Computed values

Mg2Cd3Se3Te2 [R3m], -3.6% uniaxial strain along [0001], other dimensions held / SevenNet-0 (machine-learned potential) / strain energy: 8.620 meV/atom / σ (uniaxial, tension positive): -2.512 GPa
spinel magnesium orthogermanate, +3.6% uniaxial strain parallel to [001] / rigid-ion Morse (force field) / strain energy: 6.816 meV/atom / σ (uniaxial, tension positive): 5.742 GPa
As2 In4 N1 P1 [R3m], uniaxially strained by +2% along [1-100], zero transverse strain / SevenNet-0 (machine-learned potential) / strain energy: 2.589 meV/atom / σ (uniaxial, tension positive): 1.621 GPa
S6 Ti1 Zr1 [Pm], strained +3.6% in shear between [010] and [001] / optB86b-vdW / strain energy: 1.632 meV/atom / σ_shear: 0.730 GPa
Al2 In1 P2 Sb1 [Cm], +2.4% uniaxial strain parallel to [100] / DFT-r2SCAN / strain energy: 5.305 meV/atom / σ (uniaxial, tension positive): 2.860 GPa
Ru5 Si4 Ta1 [P4/mmm], -0.75% (110) biaxial strain / r²SCAN+SOC (remark: doubtful) / strain energy: 1.758 meV/atom
Hf1 O8 Sn3 [P-4m2], uniaxially strained by -1.5% along [001], zero transverse strain / DFT-r2SCAN / strain energy: 2.159 meV/atom / σ (uniaxial, tension positive): -3.384 GPa
Na2 O4 Pd3 [Immm], -1% uniaxial strain parallel to [001] / DFT-PBEsol / strain energy: 0.418 meV/atom / σ (uniaxial, tension positive): -1.112 GPa
Al2 In1 N5 Sc2 [C2/m], +2% (001) biaxial strain / PET-OMat-S (machine-learned potential) / strain energy: 9.553 meV/atom / average in-plane stress (tensile positive): 6.875 GPa
Ge5Si [I-4m2], -0.8% biaxial strain in the (001) plane / PET-MAD-S 1.6 (machine-learned potential) / strain energy: 1.012 meV/atom / average in-plane stress (tensile positive): -0.933 GPa
CaIrO3-type magnesium metagermanate, +2% equibiaxial strain in (010), other strain components zero / PET-MAD-S 1.6+D3(BJ) (machine-learned potential) / strain energy: 10.94 meV/atom / average in-plane stress (tensile positive): 9.298 GPa
bct Si [I4/mmm], -0.75% uniaxial strain along [001] / spline MEAM (force field) / strain energy: 0.559 meV/atom / σ (uniaxial, tension positive): -1.172 GPa
Ga8 Se7 Te1 [P3m1], uniaxially strained by +1.5% along [11-20], zero transverse strain / rVV10 / strain energy: 1.469 meV/atom / σ (uniaxial, tension positive): 1.160 GPa
Ba1 Cu1 Se3 Y1 [Cmcm], -1% (001) biaxial strain / PET-MAD-S 1.6 (machine-learned potential) / strain energy: 1.753 meV/atom / average in-plane stress (tensile positive): -1.111 GPa
1T-platinum disulfide [P-3m1], +1.5% (10-10) biaxial strain / SCAN+rVV10 / strain energy: 3.941 meV/atom / average in-plane stress (tensile positive): 2.016 GPa
H6 Lu1 Na1 Ru1 [F-43m], strained +2.25% in shear between [110] and [001] / SevenNet-l3i5+D3(BJ) (machine-learned potential) / strain energy: 0.375 meV/atom / σ_shear: 0.598 GPa
As2 Ca1 O8 Pt1 [C2/m], +2% equibiaxial strain in (001), other strain components zero / DFT-PBEsol / strain energy: 5.681 meV/atom / average in-plane stress (tensile positive): 3.413 GPa
Ag2CO3 [P21/m], -0.75% biaxial strain in the (010) plane / DFT-PBEsol / strain energy: 0.397 meV/atom / average in-plane stress (tensile positive): -0.691 GPa
B1 aluminum nitride, -0.5% (001) biaxial strain / vdW-DF3-opt1 / strain energy: 0.678 meV/atom / average in-plane stress (tensile positive): -2.543 GPa
Be1 Te4 Zn3 [I-42m], -2% (001) biaxial strain / WC / strain energy: 5.616 meV/atom / average in-plane stress (tensile positive): -1.630 GPa
P1 Ru1 Se1 [P21/c], +2.25% equibiaxial strain in (001), other strain components zero / DFT-PBEsol / strain energy: 21.30 meV/atom / average in-plane stress (tensile positive): 8.935 GPa
KPtO6I [P312], +1.5% biaxial strain in the (11-20) plane, other dimensions held / SCAN+rVV10 / strain energy: 2.214 meV/atom / average in-plane stress (tensile positive): 2.054 GPa
Cd1 Hg3 Mg1 S5 [R3m], -3% (10-10) biaxial strain / BEEF-vdW / strain energy: 10.49 meV/atom / average in-plane stress (tensile positive): -2.035 GPa
CaO2 [Pna21], -2% biaxial strain in the (001) plane / BLYP / strain energy: 5.128 meV/atom / average in-plane stress (tensile positive): -3.119 GPa